Sr4S3 (R-3m), (10-11) slab, 3.6 Å thick film by rev-vdW-DF2 (remark: doubtful: it includes the strain energy of another functional's geometry) → γ_surf 0.70 J m-2
GaZn2Rh (P63/mmc), (0001) slab, 11.9 Å thick film by GAM (remark: doubtful: it includes the strain energy of another functional's geometry) → γ_surf 0.97 J m-2
In2Ag2AuPd2 (C2/m), (100) slab, 9.1 Å thick film by MACE-MPA-0 (machine-learned potential) (remark: doubtful: the cells may differ in a second way, such as a distortion that only some of them made, so their differences needn't come from the stated change) → γ_surf 0.80 J m-2
Al2GaB2As5 (R3m), (11-20) slab, 5.6 Å thick film by rev-vdW-DF2 (remark: doubtful: it includes the strain energy of another functional's geometry) → γ_surf 0.76 J m-2
uranium monoantimonide (Fm-3m), (001) slab, 9.1 Å thick film by DFT (LDA) → γ_surf 0.99 J m-2
Rh3Sn (P63/mmc), (10-10) surface, 4.8 Å film by DFT (PBEsol) → γ_surf 1.66 J m-2
AgBa2LiP2 (P-6m2), (11-20) slab, 4.4 Å thick film by N12 (remark: doubtful: it includes the strain energy of another functional's geometry) → γ_surf 0.54 J m-2
perovskite SrHfS3 (Pnma), (100) surface, 10.6 Å film by HISS+SOC (remark: doubtful: it includes the strain energy of another functional's geometry) → γ_surf 0.67 J m-2
Pd4Au (Immm), (001) surface, 13.9 Å film by SevenNet-0 (machine-learned potential) → γ_surf 1.54 J m-2
Hf2CrN3 (I4/mmm), (001) surface, 6.6 Å film by DFT (PBEsol) → γ_surf 1.13 J m-2
ferroelectric orthorhombic zirconium(IV) oxide, (110) slab, 3.6 Å thick film by r²SCAN+D3(BJ)-ATM → γ_surf 1.36 J m-2 [experimental value: ZrO2 (amorphous): mean surface energy = 0.5 J/m² (surface in air, drop solution calorimetry)]
Sc4SbBi3 (P2/c), (010) slab, 8.3 Å thick film by DFT (r2SCAN) → γ_surf 0.95 J m-2
MnAuCs2Br6 (I4/mmm), (100) slab, 7.7 Å thick film by HISS (remark: doubtful: it includes the strain energy of another functional's geometry) → γ_surf 0.09 J m-2
D022 Ni3Mo, (100) slab, 3.5 Å thick film by EAM (force field) → γ_surf 1.88 J m-2
WV2O6 (P42/mnm), (001) surface, 8.6 Å film by BEEF-vdW (remark: doubtful: it includes the strain energy of another functional's geometry) → γ_surf 1.12 J m-2
Si2CSn (Fmm2), (100) slab, 12.8 Å thick film by vdW-DF2 (remark: doubtful: it includes the strain energy of another functional's geometry) → γ_surf 0.77 J m-2
caesium lead bromide (Cmcm), (100) slab, 6.7 Å thick film by DFT (r2SCAN) → γ_surf 0.23 J m-2
ordered Cs0.4Li0.6At (C2/m), (010) slab, 7.2 Å thick film by DFT (r2SCAN) → γ_surf 0.15 J m-2
CoPdNi4 (P3m1), (11-20) surface, 5.1 Å film by AM05 (remark: doubtful: it includes the strain energy of another functional's geometry) → γ_surf 2.74 J m-2
Au2Nb (Cmcm), (001) slab, 4.8 Å thick film by r²SCAN+SOC (remark: doubtful: it includes the strain energy of another functional's geometry) → γ_surf 1.09 J m-2
AlAg4Au (Cmmm), (010) slab, 12.5 Å thick film by EAM (force field) → γ_surf 0.87 J m-2
ZnIrCa4 (C2/c), (001) slab, 11.0 Å thick film by DFT (r2SCAN) (remark: doubtful: it includes the strain energy of another functional's geometry) → γ_surf 0.79 J m-2
La2Pd6B (P-3m1), (0001) surface, 10.6 Å film by hybrid DFT (HSE06) (remark: doubtful: it includes the strain energy of another functional's geometry) → γ_surf 0.82 J m-2
In3AsS3 (Cm), (010) surface, 6.1 Å film by DFT (PBEsol) → γ_surf 0.46 J m-2